β-Si3N4, C_N, 2c (on the threefold axis) N site, charge +1, C relaxed off the site, no free-carrier scattering, 1e20 defects/cm³, averaged over directions
functional: r2SCAN + T-matrix and Boltzmann transport
remark: this method missed its lab check on dopants that give free carriers; the defect's scattering is probably a little low; this method makes the pure crystal's conductivity far too high
lattice thermal conductivity (LTC) at T = 200 K: 229 W/m·K
lattice thermal conductivity (LTC) at T = 400 K: 103 W/m·K
lattice thermal conductivity (LTC) at T = 600 K: 66.8 W/m·K

the reaction CH3CH2I* → C2H5* + I* on Rh(111) precovered with 1.9 (MeCp) per nm², 1.57 nm² cell
functional: r2SCAN+rVV10//rev-vdW-DF2
remark: not checked against measurements; the slab's lower magnetic state isn't used
energy of reaction with all species adsorbed separately: -1.45 eV

gas-phase dissociation Ni(MeCp)F → NiF + MeCp
functional: CCSD(T)//ωB97X-D3(BJ)
remark: not checked against measurements
energy required to break the bond at T = 0 K: 3.99 eV

clean, distorted cubic TaN(100) surface, N atom (bonded to 2 H and N, and to Ta of the surface; one of 2 alike) of intact adsorbed N2H4, coverage 0.65 per nm²
functional: r2SCAN+rVV10
remark: the thin slab distorts; the surface is metastable, as it has a lower form
bond length d(N-H): 1.02 Å
d_N-N: 1.47 Å
nitrogen–tantalum bond distance to the surface: 2.36 Å
height above the topmost non-hydrogen atom of the adsorbate-free surface: 1.6 Å

Ag(111) surface carrying 1.2 adsorbed sulfur atoms per nm², with no termination before adsorption, reaction 1/2 S2(g) → S(surface), 0.86 nm² cell
functional: rev-vdW-DF2//r2SCAN+rVV10
remark: r2SCAN+rVV10 missed its lab check
average reaction energy from zero to this coverage: -1.25 eV

monoclinic HfO2 (P21/c), S on O's site next to Ti on Hf's site, in its lowest form at each charge
functional: DFT-HSE06
remark: its two charges lie on unlike sites or axes; not checked against measurements
(0/−1) charge transition level above the VBM: 3.84 eV
pressure coefficient of ε(0/-1) − EV: -26 meV/GPa
pressure coefficient of EC − ε(0/-1): 27 meV/GPa

6-cation-layer free-standing (10-10) slab of hexagonal wurtzite AlN (P63mc), 3×2 cell, bare, doped with 1 La for Al per 92 Å² cell, dopants in the second cation layer
functional: r2SCAN+rVV10
remark: not checked against measurements
effective coordination number averaged over La sites: 3.9
mean La bond distance: 2.359 Å
average Bader effective charge of La: 1.81 e
average bond vector change in regions remote from the dopants: 0.00 Å

amorphous In-Ga-Zn oxide (In:Ga:Zn = 1:2:1), Ga atom (neighbours O at 1.81, 1.86, 1.88 and 1.98 Å; nearest metal Ga at 2.78 Å; 2.11 Å from the defect) at an O vacancy (charge +2; the missing O was bonded to 1 In and 2 Ga; nearest metals Ga at 2.1 Å, Ga at 2.3 Å, In at 3.2 Å, In at 3.4 Å and Ga at 3.5 Å)
functional: DFT-r2SCAN
remark: not checked against measurements; a learned potential made the glass; the structure isn't a minimum in HSE06; includes a lasting rearrangement of the glass; without the cell's charged background, about 0.2 eV higher per unit of positive charge; with the core hole its sign may differ
initial-state ΔBE(Ga 1s) vs. the Ga mean in the defect-free film: 0.53 eV
initial-state Ga 1s core-level binding energy shift relative to the same atom in the defect-free structure: 0.58 eV

hydroxylated anatase TiO2(001), with 4.7 terminal OH per nm², Cl atom (in AlCl2; bonded to Al; accepting an H bond from O; one of 2 alike) of the adsorbed product of the step O-H* + AlCl3 → O-AlCl2* + HCl, coverage 0.78 per nm²
functional: HSE06 ΔSCF on r2SCAN+rVV10 geometries
remark: not checked against measurements; the real surface's full reconstruction is left out; the product may have lower forms
Cl 2p3/2 core-level shift (CLS) from the line of Cl bound to Al in gas-phase AlCl3: -2.00 eV

the aqueous cleavage of the Hf-O bond of HfF3-OHf(OH)3 (a cluster model of HfO2) by HF, 3 further explicit waters, etchant at 1 mol/L, a path on which the metal first binds the new group
functional: r2SCAN-D4/SMD//B3LYP-D4
remark: this method missed its lab check; the metal has fewer neighbors than in many solids, so may react far more easily than its film; the metal may hold too few waters; ωB97M-V's barriers on metals are below measured ones; forms with a further bridge, which can be much lower, were left out
effective activation Gibbs energy at 25 °C (maximum rise above the lowest preceding minimum, reactants included): 59.7 kJ/mol
per-bond log10 TST rate (rate in s⁻¹) for 1 M etchant at T = 25 °C: 2.3

(0001) face of bare cobalt, ordered monolayer of the phosphonic acid C6H6F9O3P (R-PO(OH)2 → RPO3H* + ½ H2, R = 1H,1H,2H,2H-perfluorohexyl), 3.17 molecules per nm², 1 per cell
functional: rev-vdW-DF2
remark: not checked against measurements; uncertain by about 0.2 μB
adsorption-induced change in the spin magnetic moment of the ferromagnetic slab: 0.0 μB per molecule

SiCl4 adsorbed on Ni/Si-terminated NiSi(111) precovered with 1.9 (Cp) per nm², 1.54 nm² cell
functional: RPBE//rev-vdW-DF2
remark: the same calculation in rev-vdW-DF2 missed its lab check on clean surfaces
binding energy to the surface (negative if bound): 0.22 eV